DFT results

Compound & System & Method & Remark & Thermodynamic charge-state transition energy (+1/-1) measured from the valence band top of amorphous In$_{3}$GaZn$_{2}$O$_{8}$ [eV] \\
\hline
interstitial-type H defect near the boundary of non-crystalline HfO$_{2}$ on non-crystalline In$_{3}$GaZn$_{2}$O$_{8}$ & 5.6 Å into the amorphous HfO2 from interface 2, bonded to 1 Hf + 1 O at charge +1, bonded to 2 Hf at charge -1 & TASK & one site in one model; one charge is only metastable; the same calculation in HSE06 missed its lab check & 2.72 \\